First-principles data

Calculations on a Sb-for-Ge substitution (site 5 of 5) in germanium carbide (Cm) (substitution level 1/15) with r²SCAN yield a cell length a of 5.642 Å, a b-axis lattice constant of 3.257 Å, a unit-cell parameter c of 13.44 Å, an average distance from the dopant site to its 4 nearest neighbors of 2.123 Å and a per-atom volume change ΔV/V0 of 2.490 %. Calculations on Hf2Au (I4/mmm) with PBE yield a cell length a of 3.250 Å and a unit-cell parameter c of 11.73 Å. In the lab, it shows a = 3.231, c = 11.606 Å (C11b).